HSE06 on r2SCAN geometries gives an O atom (bonded to 1 In and 2 Ga; 3.89 Å from the defect) at an O vacancy holding one H (charge -1; as H on metal; the missing O was bonded to 1 In, 1 Ga and 2 Zn; nearest metals Ga at 1.9 Å, Zn at 2.0 Å, In at 2.2 Å, Zn at 2.7 Å and Ga at 3.5 Å) in amorphous InGaZnO4 of low density (5.53 g/cm³) (remark: such values missed their lab check; a learned potential made the glass; it may ionize in a larger cell; metals trap two of the electrons, and in HSE06 such forms are almost never as stable as charge +1) a ¹⁷O quadrupolar coupling constant C_Q of 5.85 MHz.
r2SCAN with semicore states gives an O atom (bonded to 2 In and 2 Zn at 1.95 to 2.30 Å) in a-In-Zn-O (cation ratio In:Zn = 5:1) (defect-free, quenched sample 1) (remark: such values missed their lab check; a learned potential made the glass) a ¹⁷O quadrupolar coupling constant C_Q of 1.29 MHz.
LAK on r2SCAN geometries gives an O atom (bonded to 3 In and 1 Zn at 1.98 to 2.33 Å) in a-In-Zn-O (cation ratio In:Zn = 1:1) (defect-free, quenched sample 2) (remark: such values missed their lab check; a learned potential made the glass) a ¹⁷O quadrupolar coupling constant C_Q of -2.45 MHz.
HSE06 on r2SCAN geometries gives an O atom (bonded to 2 In and 2 Zn; 2.89 Å from the defect) at an O vacancy holding one H (charge +1; as H on metal; the missing O was bonded to 3 In and 1 Ga; nearest metals In at 2.2 Å, In at 2.3 Å, Zn at 2.8 Å, In at 2.8 Å and Ga at 3.3 Å) in amorphous In-Ga-Zn oxide (In:Ga:Zn = 4:1:1) (remark: such values missed their lab check; a learned potential made the glass) a ¹⁷O quadrupolar coupling constant C_Q of -1.37 MHz.
r²SCAN predicts that an O atom (bonded to 1 In, 1 Ga and 1 Zn at 1.83 to 2.18 Å) in amorphous phase of In-Ga-Zn-O with 1:3:6 cation stoichiometry (defect-free, quenched sample 3) (remark: such values missed their lab check; a learned potential made the glass) has a ¹⁷O quadrupolar coupling constant C_Q of 5.23 MHz and an asymmetry parameter η of the electric field gradient tensor of 0.47.
LAK on r2SCAN geometries predicts that an O atom (bonded to 2 In and 1 Ga; 2.68 Å from the defect) at interstitial H (charge -1; as H on metal; nearest metals Ga at 1.5 Å, Ga at 2.5 Å, In at 2.6 Å, In at 3.0 Å and In at 3.1 Å) in amorphous phase of In-Ga-Zn-O with 2:2:1 cation stoichiometry (remark: such values missed their lab check; a learned potential made the glass; usually not the lowest form at this charge; includes a lasting rearrangement of the glass) has a ¹⁷O quadrupolar coupling constant C_Q of 4.79 MHz.
LAK on r2SCAN geometries gives an O atom (bonded to 2 In and 2 Zn; 2.65 Å from the defect) at an O vacancy holding one H (charge -1; as H on metal; the missing O was bonded to 1 In and 3 Zn; nearest metals Zn at 1.6 Å, Zn at 1.8 Å, In at 2.0 Å, Zn at 2.2 Å and Zn at 3.1 Å) in amorphous phase of In-Ga-Zn-O with 5:1:6 cation stoichiometry (remark: such values missed their lab check; a learned potential made the glass; it may ionize in a larger cell; metals trap two of the electrons, and in HSE06 such forms are almost never as stable as charge +1) a ¹⁷O quadrupolar coupling constant C_Q of 1.98 MHz.
HSE06 on r2SCAN geometries gives an O atom (bonded to 1 In, 2 Ga and 1 Zn; 3.99 Å from the defect) at interstitial H (charge +1; as a hydroxyl; nearest metals Zn at 2.4 Å, In at 2.5 Å, In at 2.8 Å, Ga at 2.9 Å and Zn at 2.9 Å) in amorphous In-Ga-Zn oxide (In:Ga:Zn = 1:3:2) (remark: such values missed their lab check; a learned potential made the glass) a ¹⁷O quadrupolar coupling constant C_Q of -2.19 MHz.
r²SCAN gives an O atom (neighbours Zn at 1.99 Å (which has 4 O), Zn at 2.07 Å (5 O), In at 2.13 Å (4 O), In at 2.16 Å (4 O); 2.43 Å from the defect) at an O vacancy (charge 0; the missing O was bonded to 4 In; nearest metals In at 2.0 Å, In at 2.0 Å, In at 2.5 Å, In at 3.0 Å and Zn at 3.4 Å) in amorphous In-Ga-Zn oxide (In:Ga:Zn = 10:1:1) (remark: such values missed their lab check; a learned potential made the glass; it may ionize in a larger cell) a ¹⁷O quadrupolar coupling constant C_Q of 1.56 MHz and an asymmetry parameter η of the electric field gradient tensor of 0.43.
r²SCAN predicts that an O atom (bonded to 4 Zn; 2.97 Å from the defect) at an O vacancy (charge +2; the missing O was bonded to 3 In and 2 Zn; nearest metals In at 2.5 Å, In at 2.5 Å, Zn at 2.5 Å, In at 2.6 Å and Zn at 2.7 Å) in amorphous In-Zn oxide (In:Zn = 1:5) (remark: such values missed their lab check; a learned potential made the glass) has a ¹⁷O quadrupolar coupling constant C_Q of 4.32 MHz and an asymmetry parameter η of the electric field gradient tensor of 0.08.
HSE06 on r2SCAN geometries predicts that an O atom (bonded to 2 In and 1 Ga at 1.86 to 2.19 Å) in a-In-Ga-O (cation ratio In:Ga = 2:1) (defect-free, quenched sample 2) (remark: such values missed their lab check; a learned potential made the glass) has a ¹⁷O quadrupolar coupling constant C_Q of 5.74 MHz.
r²SCAN predicts that an O atom (bonded to 2 Ga and 1 Zn; 3.19 Å from the defect) at an O vacancy (charge 0; the missing O was bonded to 3 Ga; nearest metals Ga at 1.6 Å, Ga at 1.7 Å, Ga at 2.4 Å, Ga at 2.8 Å and Ga at 3.2 Å) in amorphous phase of In-Ga-Zn-O with 1:4:1 cation stoichiometry (remark: such values missed their lab check; a learned potential made the glass) has a ¹⁷O quadrupolar coupling constant C_Q of 3.48 MHz and an asymmetry parameter η of the electric field gradient tensor of 0.78.
r²SCAN gives an O atom (of a hydroxyl; neighbours Ga at 1.96 Å (which has 3 O), Zn at 1.99 Å (4 O), In at 2.30 Å (5 O); H at 1.035 Å; 1.04 Å from the defect) at an O vacancy holding two H (charge +2; as one H on metal and a hydroxyl; the missing O was bonded to 2 In and 2 Ga; nearest metals Ga at 1.8 Å, Ga at 2.2 Å, In at 2.4 Å, In at 2.5 Å and Zn at 3.5 Å) in amorphous In-Ga-Zn oxide (In:Ga:Zn = 4:2:3) (remark: such values missed their lab check; a learned potential made the glass) a ¹⁷O quadrupolar coupling constant C_Q of -2.47 MHz and an asymmetry parameter η of the electric field gradient tensor of 0.27.
LAK on r2SCAN geometries predicts that an O atom (bonded to 2 In and 1 Ga; 3.79 Å from the defect) at an O vacancy holding one H (charge +1; as H on metal; the missing O was bonded to 3 In and 1 Zn; nearest metals Zn at 1.6 Å, In at 2.1 Å, In at 2.6 Å, Zn at 3.0 Å and In at 3.0 Å) in amorphous In-Ga-Zn oxide (In:Ga:Zn = 5:1:3) (remark: such values missed their lab check; a learned potential made the glass) has a ¹⁷O quadrupolar coupling constant C_Q of 3.39 MHz.
r2SCAN with semicore states predicts that an O atom (bonded to 3 Ga at 1.83 to 1.99 Å) (the 3rd highest in coupling of 3 such) in amorphous Ga2O3 (defect-free, quenched sample 2) (remark: such values missed their lab check; a learned potential made the glass) has a ¹⁷O quadrupolar coupling constant C_Q of -4.66 MHz.
r²SCAN gives an O atom (neighbours Ga at 1.90 Å (which has 4 O), In at 2.06 Å (4 O), In at 2.14 Å (6 O); 2.94 Å from the defect) at an O vacancy holding one H (charge +1; as H on metal; the missing O was bonded to 1 In, 1 Ga and 1 Zn; nearest metals Ga at 1.8 Å, In at 2.3 Å, Zn at 2.6 Å, Ga at 3.3 Å and Zn at 3.5 Å) in amorphous phase of In-Ga-Zn-O with 2:1:1 cation stoichiometry (remark: such values missed their lab check; a learned potential made the glass) a ¹⁷O quadrupolar coupling constant C_Q of 5.01 MHz and an asymmetry parameter η of the electric field gradient tensor of 0.68.
LAK on r2SCAN geometries gives an O atom (bonded to 1 In and 3 Ga at 1.95 to 2.19 Å) in a-In-Ga-O (cation ratio In:Ga = 1:5) (defect-free, quenched sample 1) (remark: such values missed their lab check; a learned potential made the glass) a ¹⁷O quadrupolar coupling constant C_Q of 1.84 MHz.
LAK on r2SCAN geometries gives an O atom (bonded to 1 Ga and 3 Zn; 2.64 Å from the defect) at interstitial H (charge -1; as H on metal; nearest metals Ga at 1.7 Å, In at 1.9 Å, Zn at 2.7 Å, In at 3.1 Å and Zn at 3.2 Å) in amorphous In-Ga-Zn oxide (In:Ga:Zn = 1:1:2) (remark: such values missed their lab check; a learned potential made the glass; usually not the lowest form at this charge) a ¹⁷O quadrupolar coupling constant C_Q of -1.72 MHz.
LAK on r2SCAN geometries gives an O atom (bonded to 4 Zn; 3.85 Å from the defect) at interstitial H (charge -1; as a hydroxyl; nearest metals In at 2.3 Å, Zn at 2.4 Å, Zn at 2.6 Å, In at 2.7 Å and Zn at 2.7 Å) in a-In-Zn-O (cation ratio In:Zn = 1:3) (remark: such values missed their lab check; a learned potential made the glass; it may ionize in a larger cell; metals trap two of the electrons, and in HSE06 such forms are almost never as stable as charge +1) a ¹⁷O quadrupolar coupling constant C_Q of -2.11 MHz.
r²SCAN gives an O atom (bonded to 3 In; 3.93 Å from the defect) at an O vacancy holding one H (charge -1; as H on metal; the missing O was bonded to 4 In; nearest metals In at 1.9 Å, In at 2.0 Å, In at 2.3 Å, In at 2.3 Å and Ga at 3.5 Å) in amorphous phase of In-Ga-Zn-O with 3:1:2 cation stoichiometry (remark: such values missed their lab check; a learned potential made the glass; metals trap two of the electrons, and in HSE06 such forms are almost never as stable as charge +1) a ¹⁷O quadrupolar coupling constant C_Q of 5.34 MHz and an asymmetry parameter η of the electric field gradient tensor of 0.45.
LAK on r2SCAN geometries gives an O atom (bonded to 1 Ga and 2 Zn; 1.63 Å from the defect) at interstitial H (charge -1; as a hydroxyl; nearest metals Ga at 2.4 Å, Zn at 2.5 Å, Zn at 2.5 Å, Zn at 2.6 Å and Zn at 3.0 Å) in a-Ga-Zn-O (cation ratio Ga:Zn = 1:2) (remark: such values missed their lab check; a learned potential made the glass; it may ionize in a larger cell; metals trap two of the electrons, and in HSE06 such forms are almost never as stable as charge +1) a ¹⁷O quadrupolar coupling constant C_Q of 3.33 MHz.